{"formula": "monoclinic Cs2AsTe3", "sg": "#14", "case": "neutral As vacancy, supercell size: 24 atoms", "xc": "HSE06", "calculated largest gap near EF [eV]": 0.756, "calculated E_LUMO − E_HOMO [eV]": 0.721, "total spin moment ms of the cell [μ_B]": 1, "maximum local spin moment [μ_B]": 0.190}
{"formula": "monoclinic lead tin mercury telluride Pb3Sn2HgTe6", "sg": "#6", "case": "Sb substituting for Te (next to 5 Pb and 1 Sn), substituted fraction x = 1/12", "xc": "r2SCAN", "b [Å]": 4.485, "average distance from the dopant site to its 6 nearest neighbors [Å]": 3.157, "relative change in volume per atom [%]": -1.158}
{"formula": "cubic In4IrCo3Fe4Ti4", "sg": "#215", "xc": "SevenNet-0 (machine-learned potential)", "ΔHf [eV atom⁻¹]": -0.3}
{"formula": "monoclinic CoC6N6H8O2", "sg": "#12", "case": "neutral N vacancy (next to 1 C), supercell size: 46 atoms", "xc": "vdW-DF2", "calculated E_LUMO − E_HOMO [eV]": 0.452}
{"formula": "orthorhombic Ag2SiSTe2", "sg": "#36", "xc": "MS-B86bl", "conduction-band effective mass [m0]": 0.14}
{"formula": "orthorhombic CuGeO3", "sg": "#51", "case": "Se substituting for Ge, 25% Se substitution", "xc": "LDA", "remark": "not the ground state", "total spin moment ms of the cell [μ_B]": 0.001, "maximum local spin moment [μ_B]": 0.001}
{"formula": "alpha-Ti", "sg": "#194", "xc": "WC", "DOS near EF (about ±0.4 eV) [states/eV per atom]": 1.355}
{"formula": "monoclinic Au-Ag-Sn compound Au4AgSn", "sg": "#12", "xc": "SevenNet-0 (machine-learned potential)", "Hill-averaged shear modulus GH [GPa]": 6.06, "aggregate Young's modulus Y (VRH) [GPa]": 17.79, "Poisson's ratio (Hill)": 0.469, "speed of sound (longitudinal, polycrystalline) [km/s]": 2.646, "aggregate shear-wave velocity VS [km/s]": 0.642, "Debye temperature ΘD from the average sound velocity [K]": 81.66}
{"formula": "Rb2HfF6", "sg": "P-3m1", "case": "Ca substituting for Rb, 1 in 6", "xc": "r2SCAN0", "remark": "doubtful: the moment doesn't fit the electron count, so bands are partly filled on this k-mesh", "calculated largest gap near EF [eV]": 8.588, "calculated E_LUMO − E_HOMO [eV]": 0.000, "total spin moment ms of the cell [μ_B]": 0.750, "maximum local spin moment [μ_B]": 0.162}
{"formula": "tetragonal Nb8Se3S", "sg": "#107", "xc": "rVV10", "K0 [GPa]": 78}
{"formula": "monoclinic GeSiC3", "sg": "#8", "xc": "r2SCAN", "DOS near EF (about ±0.4 eV) [states/eV per atom]": 0.079}
{"formula": "triclinic Si7C4Ge3", "sg": "#1", "case": "neutral Si vacancy (site 2 of 7), supercell size: 28 atoms", "xc": "LDA", "DOS near EF (about ±0.4 eV) [states/eV per atom]": 0.212}
{"formula": "rhombohedral In7P6As", "sg": "#160", "case": "Pb substituting for In (site 2 of 7), substituted fraction x = 1/21", "xc": "r2SCAN", "remark": "doubtful", "substitution energy [eV]": 1.6}
{"formula": "rhombohedral strontium cobalt oxide SrCo4O8", "sg": "#166", "case": "neutral Co vacancy (site 2 of 2), 26-site supercell, all Δμ = 0 relative to the elemental phases", "xc": "r2SCAN", "defect formation energy [eV]": 5.6}
{"formula": "In2SSeTe", "case": "nanosheet", "xc": "LDA", "remark": "doubtful", "workfunction [eV]": 5.3}
{"formula": "La3MnInS7", "sg": "P63", "xc": "r2SCAN+rVV10", "remark": "not the ground state", "mean atomic volume [A^3/atom]": 24}
{"formula": "orthorhombic lutetium thallium fluoride Lu2TlF7", "sg": "#65", "xc": "HSE06", "mean atomic volume [A^3/atom]": 17}
{"formula": "fergusonite YNbO4", "sg": "C2/c", "case": "Cd substituting for Nb, 1 in 4", "xc": "PBEsol", "remark": "doubtful: the cell isn't fully relaxed", "total spin moment ms of the cell [μ_B]": 3, "maximum local spin moment [μ_B]": 0.451}
{"formula": "monoclinic zirconium niobium boride ZrNbB2", "sg": "#5", "case": "N substituting for B (9-fold site), substituted fraction x = 1/14", "xc": "PBEsol", "substitution energy [eV]": 0.7}
{"formula": "monoclinic Sc-Ir-Zn-In compound Sc8Ir4ZnIn", "sg": "#12", "xc": "PBEsol", "DOS near EF (about ±0.4 eV) [states/eV per atom]": 0.659, "mixing energy relative to Sc4Ir2In and Sc4Ir2Zn in the R-3m structure [meV/atom]": 5.692}
{"formula": "WIr2In", "sg": "P4/mmm", "case": "Ag substituting for In, 1 in 8", "xc": "HSE06", "substitution energy [eV]": 0.3}
{"formula": "hexagonal Sr-La-In compound SrLaIn", "sg": "#194", "case": "neutral La antisite on the In site, supercell size: 36 atoms", "xc": "HSE06", "calculated E_LUMO − E_HOMO [eV]": 0.000}
{"formula": "monoclinic silver vanadium titanium sulfide Ag2V2TiS6", "sg": "#12", "case": "(110) face, thickness t = 9.5 Å", "xc": "OFR2", "remark": "doubtful: it includes the strain energy of another functional's geometry", "E_surf [J/m²]": 0.5}
{"formula": "W-Ag-Cu compound WAgCu", "case": "film with its surfaces parallel to the (100) planes, about 11 Å thick, with ruthenium in place of the outermost silver", "xc": "BEEF-vdW", "DOS near EF (about ±0.2 eV) [states/eV per atom]": 0.680}